Calculated properties

rock salt Zn0.67Mg0.33O with Sn on 4.17% of the cation sites and compensating vacancies on 4.17% of the cation sites, stress-free, one quasi-random Zn28Mg16Sn2O48 cell | HSE06 on r2SCAN+rVV10 geometries (remark: the same calculation in r2SCAN+rVV10 missed its lab check) | energy relative to the wurtzite phase: 43.7 meV per formula unit
cubic zinc-blende GaN with 4.17% of the cations substituted by Be and 4.17% by Si, stress-free, one quasi-random Ga44Be2Si2N48 cell | HSE06 on r2SCAN+rVV10 geometries (remark: not checked against measurements) | energy relative to the wurtzite phase: 22.5 meV per formula unit
Dy-substituted AlN in the rocksalt structure (Dy cation-site fraction 25%), stress-free, one quasi-random Al36Dy12N48 cell | HSE06 on r2SCAN+rVV10 geometries (remark: the same calculation in r2SCAN+rVV10 missed its lab check) | energy relative to the wurtzite phase: 375.9 meV per formula unit
Sc-substituted ZnO in the rocksalt structure (cation-site occupancy: 12.5% Sc, 6.25% compensating vacancies), stress-free, one quasi-random Zn39Sc6O48 cell | r²SCAN (remark: the same calculation in r2SCAN+rVV10 missed its lab check) | energy relative to the wurtzite phase: 58.5 meV per formula unit
rock salt Al0.67Sc0.33N with P on 4.17% of the anion sites, stress-free, one quasi-random Al32Sc16P2N46 cell | GGA-PBEsol (remark: the same calculation in r2SCAN+rVV10 missed its lab check) | energy relative to the wurtzite phase: 98.3 meV per formula unit
rock salt AlN with Mg on 25% of the cation sites and Zr on 25% of the cation sites, stress-free, one quasi-random Al24Mg12Zr12N48 cell | r2SCAN+rVV10 (remark: this method missed its lab check) | energy relative to the wurtzite phase: -84.6 meV per formula unit
rock-salt GaN co-doped with 12.5 at.% Mg and 4.17 at.% Mo (cation basis), stress-free, one quasi-random Ga40Mg6Mo2N48 cell | r2SCAN+rVV10 (remark: this method missed its lab check) | energy relative to the wurtzite phase: 625.8 meV per formula unit
layered hexagonal (held flat) ZnS with Cd on 16.7% of the cation sites, stress-free, one quasi-random Zn40Cd8S48 cell | GGA-PBEsol (remark: not checked against measurements) | energy relative to the wurtzite phase: 314.0 meV per formula unit
layered hexagonal (held flat) Al0.67Sc0.33N with Zn on 2.08% of the cation sites and Si on 2.08% of the cation sites, stress-free, one quasi-random Al30Sc16SiZnN48 cell | r2SCAN+rVV10 (remark: not checked against measurements) | energy relative to the wurtzite phase: 80.4 meV per formula unit
layered hexagonal (held flat) Al0.67Sc0.33N with Zn on 4.17% of the cation sites and Hf on 4.17% of the cation sites, stress-free, one quasi-random Al28Sc16Hf2Zn2N48 cell | HSE06 on r2SCAN+rVV10 geometries (remark: not checked against measurements) | energy relative to the wurtzite phase: 54.3 meV per formula unit
(In, La) co-doped layered hexagonal AlN with 4.17% In and 4.17% La on the cation sites, layers held flat, stress-free, one quasi-random Al44In2La2N48 cell | GGA-PBEsol (remark: not checked against measurements) | energy relative to the wurtzite phase: 232.9 meV per formula unit
rock-salt Al₀.₆₇Sc₀.₃₃N co-doped with 4.17 at.% Ca and 4.17 at.% Ti (cation basis), stress-free, one quasi-random Al28Sc16Ti2Ca2N48 cell | r²SCAN (remark: the same calculation in r2SCAN+rVV10 missed its lab check) | energy relative to the wurtzite phase: 130.7 meV per formula unit
zinc blende Al0.75Sc0.25N with Hf on 4.17% of the cation sites and C on 4.17% of the anion sites, stress-free, one quasi-random Al34Sc12Hf2C2N46 cell | r2SCAN+rVV10 (remark: not checked against measurements) | energy relative to the wurtzite phase: 118.2 meV per formula unit
rock-salt AlN co-doped with 8.33 at.% Ga and 8.33 at.% La (cation basis), stress-free, one quasi-random Al40Ga4La4N48 cell | GGA-PBEsol (remark: the same calculation in r2SCAN+rVV10 missed its lab check) | energy relative to the wurtzite phase: 395.2 meV per formula unit
As-doped layered hexagonal AlN, held flat, with As on 2.08% of anion sites, stress-free, Al48N47As cell | r²SCAN (remark: not checked against measurements) | energy relative to the wurtzite phase: 259.2 meV per formula unit
zinc blende Zn0.67Mg0.33O with S on 8.33% of the anion sites, stress-free, one quasi-random Zn32Mg16O44S4 cell | GGA-PBEsol (remark: not checked against measurements) | energy relative to the wurtzite phase: 22.8 meV per formula unit
zincblende Zn₀.₆₇Mg₀.₃₃O with 4.17% Ce and 4.17% charge-compensating vacancies on the cation sublattice, stress-free, one quasi-random Zn28Mg16Ce2O48 cell | r2SCAN+rVV10 (remark: not checked against measurements) | energy relative to the wurtzite phase: 26.4 meV per formula unit
rocksalt (RS) Al₀.₆₇Sc₀.₃₃N supercell with substitutional doping of 4.17 Si per 100 cations and 4.17 C per 100 anions, stress-free, one quasi-random Al30Sc16Si2C2N46 cell | GGA-PBEsol (remark: the same calculation in r2SCAN+rVV10 missed its lab check) | energy relative to the wurtzite phase: 74.0 meV per formula unit
(Sr, Zr) co-doped layered hexagonal GaN with 4.17% Sr and 4.17% Zr on the cation sites, layers held flat, stress-free, one quasi-random Ga44Sr2Zr2N48 cell | GGA-PBEsol (remark: not checked against measurements) | energy relative to the wurtzite phase: 403.0 meV per formula unit
AlN:Sb (8.33 cat%), layered hexagonal structure with the layers fixed flat, stress-free, one quasi-random Al44Sb4N48 cell | GGA-PBEsol (remark: not checked against measurements) | energy relative to the wurtzite phase: 258.7 meV per formula unit
cubic zinc-blende AlN with 12.5% of the cations substituted by Zn and 4.17% by W, stress-free, one quasi-random Al40Zn6W2N48 cell | HSE06 on r2SCAN+rVV10 geometries (remark: not checked against measurements) | energy relative to the wurtzite phase: 32.7 meV per formula unit
rock-salt Al₀.₆₇Sc₀.₃₃N co-doped with 8.33 at.% Ca and 8.33 at.% Si (cation basis), stress-free, one quasi-random Al24Sc16Si4Ca4N48 cell | DFT-LDA (remark: the same calculation in r2SCAN+rVV10 missed its lab check) | energy relative to the wurtzite phase: 75.4 meV per formula unit
(Zn, Sn) co-doped layered hexagonal GaN with 16.7% Zn and 16.7% Sn on the cation sites, layers held flat, stress-free, one quasi-random Ga32Zn8Sn8N48 cell | HSE06 on r2SCAN+rVV10 geometries (remark: not checked against measurements) | energy relative to the wurtzite phase: 392.6 meV per formula unit
Hf-substituted ZnO in the rocksalt structure (cation-site occupancy: 4.17% Hf, 4.17% compensating vacancies), stress-free, one quasi-random Zn44Hf2O48 cell | r2SCAN+rVV10 (remark: this method missed its lab check) | energy relative to the wurtzite phase: 70.0 meV per formula unit
layered hexagonal (held flat) AlN with Ga on 12.5% of the cation sites and Y on 12.5% of the cation sites, stress-free, one quasi-random Al36Ga6Y6N48 cell | r²SCAN (remark: not checked against measurements) | energy relative to the wurtzite phase: 253.0 meV per formula unit
(Mg, Ge) co-doped layered hexagonal AlN with 8.33% Mg and 8.33% Ge on the cation sites, layers held flat, stress-free, one quasi-random Al40Mg4Ge4N48 cell | r2SCAN+rVV10 (remark: not checked against measurements) | energy relative to the wurtzite phase: 224.3 meV per formula unit